* CoSi2 (space group Fm-3m), free-standing 3.07 nm thick (111) film, 30 atomic layers, both faces Si-terminated and cut 0.77 Å above the next Co layer, with 8.2 H atoms/nm² adsorbed in an ordered layer on the top face, 300 K, current along [10-1]: r²SCAN (remark: not checked against measurements) ballistic conductance per unit width at E − E_F = -0.2 eV 29.8 G₀/nm, ballistic conductance per unit width at E − E_F = -0.1 eV 28.5 G₀/nm, ballistic conductance per unit width at E − E_F = +0.1 eV 27.0 G₀/nm, ballistic conductance per unit width at E − E_F = +0.2 eV 25.1 G₀/nm
* RuAl (space group Pm-3m, No. 221), free-standing (100) slab, 3.13 nm thick,, 21 atomic layers thick, Al-terminated top and bottom, current in the [010] direction at 300 K: PBEsol + non-self-consistent spin-orbit coupling on rescaled r2SCAN geometries (remark: not checked against measurements) conductance per unit width in the ballistic limit 44.6 G₀/nm, G_ballistic/A 1.11 ×10¹⁵ S/m², conductance per unit cross section relative to bulk in the ballistic limit 0.875, conductivity relative to bulk at the same constant relaxation time 0.826
* Al3Sc (space group Pm-3m, No. 221), free-standing (111) slab, 0.24 nm thick,, thickness 1 ML, temperature 300 K, current direction [10-1]: PBEsol on rescaled r2SCAN geometries (remark: not checked against measurements) conductance per unit width in the ballistic limit 2.58 G₀/nm, G_ballistic/A 0.852 ×10¹⁵ S/m², conductance per unit cross section relative to bulk in the ballistic limit 1.48, conductivity relative to bulk at the same constant relaxation time 0.902
* Ir (space group Fm-3m, No. 225), free-standing (111) slab, 2.22 nm thick,, [10-1] transport, 10 ML slab, 300 K: PBEsol + non-self-consistent spin-orbit coupling on rescaled r2SCAN geometries (remark: not checked against measurements) conductance per unit width in the ballistic limit 48.1 G₀/nm, G_ballistic/A 1.68 ×10¹⁵ S/m², conductance per unit cross section relative to bulk in the ballistic limit 0.868, conductivity relative to bulk at the same constant relaxation time 0.690
* Al (space group Fm-3m, No. 225), free-standing (111) slab, 0.69 nm thick,, thickness: 3 atomic layers, top-side adsorbate: ordered H at 7.3 atoms/nm², temperature: 300 K, transport direction: [10-1]: r²SCAN (remark: not checked against measurements; the adsorbed layer is unstable against desorbing as molecules) ballistic conductance per unit width at E − E_F = -0.2 eV 7.52 G₀/nm, ballistic conductance per unit width at E − E_F = -0.1 eV 8.49 G₀/nm, ballistic conductance per unit width at E − E_F = +0.1 eV 7.40 G₀/nm, ballistic conductance per unit width at E − E_F = +0.2 eV 7.92 G₀/nm
* NiAl (space group Pm-3m, No. 221), free-standing (110) slab, 0.61 nm thick,, [001] transport, 3 ML slab, 300 K: r²SCAN (remark: not checked against measurements) conductance per unit width in the ballistic limit 9.31 G₀/nm, G_ballistic/A 1.19 ×10¹⁵ S/m², conductance per unit cross section relative to bulk in the ballistic limit 1.20, conductivity relative to bulk at the same constant relaxation time 0.959
* Cu (space group Fm-3m, No. 225), free-standing (111) slab, 1.86 nm thick,, thickness: 9 atomic layers, top-side adsorbate: ordered F at 9 atoms/nm², temperature: 300 K, transport direction: [1-21]: RPBE on rescaled r2SCAN geometries (remark: not checked against measurements) ballistic conductance per unit width at E − E_F = -0.2 eV 23.0 G₀/nm, ballistic conductance per unit width at E − E_F = -0.1 eV 23.4 G₀/nm, ballistic conductance per unit width at E − E_F = +0.1 eV 22.0 G₀/nm, ballistic conductance per unit width at E − E_F = +0.2 eV 22.2 G₀/nm
* Rh (space group Fm-3m, No. 225), free-standing (111) slab, 0.66 nm thick,, thickness: 3 atomic layers, top-side adsorbate: ordered O at 8 atoms/nm², temperature: 300 K, transport direction: [10-1]: PBEsol on rescaled r2SCAN geometries (remark: not checked against measurements; functionals differ widely on its moments) ballistic conductance per unit width at E − E_F = -0.2 eV 13.9 G₀/nm, ballistic conductance per unit width at E − E_F = -0.1 eV 12.7 G₀/nm, ballistic conductance per unit width at E − E_F = +0.1 eV 12.6 G₀/nm, ballistic conductance per unit width at E − E_F = +0.2 eV 12.2 G₀/nm
* Pt (space group Fm-3m, No. 225), free-standing (111) slab, 1.13 nm thick,, [10-1] transport, 5 ML slab, 300 K: RPBE on rescaled PBEsol geometries (remark: not checked against measurements) ballistic conductance per unit width at E − E_F = -0.2 eV 25.8 G₀/nm, ballistic conductance per unit width at E − E_F = -0.1 eV 28.4 G₀/nm, ballistic conductance per unit width at E − E_F = +0.1 eV 21.9 G₀/nm, ballistic conductance per unit width at E − E_F = +0.2 eV 19.4 G₀/nm
* TiN (space group Fm-3m, No. 225), free-standing (100) slab, 1.48 nm thick,, [001] transport, 7 ML slab, 300 K: PBEsol on rescaled r2SCAN geometries (remark: not checked against measurements) ballistic conductance per unit width at E − E_F = -0.2 eV 20.0 G₀/nm, ballistic conductance per unit width at E − E_F = -0.1 eV 21.1 G₀/nm, ballistic conductance per unit width at E − E_F = +0.1 eV 23.5 G₀/nm, ballistic conductance per unit width at E − E_F = +0.2 eV 25.1 G₀/nm
* MoP (space group P-6m2, No. 187), free-standing (0001) slab, 4.93 nm thick,, 31 atomic layers thick, Mo-terminated top and bottom, current in the [1-100] direction at 300 K: PBEsol on rescaled r2SCAN geometries (remark: not checked against measurements) ballistic conductance per unit width at E − E_F = -0.2 eV 38.3 G₀/nm, ballistic conductance per unit width at E − E_F = -0.1 eV 38.8 G₀/nm, ballistic conductance per unit width at E − E_F = +0.1 eV 36.7 G₀/nm, ballistic conductance per unit width at E − E_F = +0.2 eV 35.8 G₀/nm
* Mo (space group Im-3m, No. 229), free-standing (100) slab, 1.1 nm thick,, thickness: 7 atomic layers, top-side adsorbate: ordered Cl at 10.1 atoms/nm², temperature: 300 K, transport direction: [001]: PBEsol on rescaled r2SCAN geometries (remark: not checked against measurements; the adsorbed atoms are so close that they probably repel and overlap) conductance per unit width in the ballistic limit 12.8 G₀/nm, G_ballistic/A 0.908 ×10¹⁵ S/m², conductance per unit cross section relative to bulk in the ballistic limit 0.692, conductivity relative to bulk at the same constant relaxation time 0.395
* RhAl (space group Pm-3m), free-standing 3.13 nm thick (100) film, 21 atomic layers, both faces Al-terminated, 300 K, current along [011]: RPBE on rescaled r2SCAN geometries (remark: not checked against measurements) conductance per unit width in the ballistic limit 19.9 G₀/nm, G_ballistic/A 0.488 ×10¹⁵ S/m², conductance per unit cross section relative to bulk in the ballistic limit 1.16, conductivity relative to bulk at the same constant relaxation time 0.921, percentage of ballistic conductance from the spin channel that dominates transport 50 %
* Ta (space group Im-3m, No. 229), free-standing (110) slab, 0.47 nm thick,, [1-1-1] transport, 2 ML slab, 300 K: RPBE on rescaled r2SCAN geometries (remark: not checked against measurements) ballistic conductance per unit width at E − E_F = -0.2 eV 10.1 G₀/nm, ballistic conductance per unit width at E − E_F = -0.1 eV 10.5 G₀/nm, ballistic conductance per unit width at E − E_F = +0.1 eV 9.89 G₀/nm, ballistic conductance per unit width at E − E_F = +0.2 eV 9.35 G₀/nm
* W (space group Im-3m), free-standing 1.12 nm thick (110) film, 5 atomic layers, 300 K, current along [001]: r²SCAN (remark: not checked against measurements) ballistic conductance per unit width at E − E_F = -0.2 eV 15.5 G₀/nm, ballistic conductance per unit width at E − E_F = -0.1 eV 15.8 G₀/nm, ballistic conductance per unit width at E − E_F = +0.1 eV 18.7 G₀/nm, ballistic conductance per unit width at E − E_F = +0.2 eV 19.5 G₀/nm
* WSi2 (space group I4/mmm), free-standing 1.14 nm thick (110) film, 5 atomic layers, 300 K, current along [1-10]: PBEsol on rescaled r2SCAN geometries (remark: not checked against measurements) ballistic conductance per unit width at E − E_F = -0.2 eV 8.27 G₀/nm, ballistic conductance per unit width at E − E_F = -0.1 eV 7.51 G₀/nm, ballistic conductance per unit width at E − E_F = +0.1 eV 8.16 G₀/nm, ballistic conductance per unit width at E − E_F = +0.2 eV 8.10 G₀/nm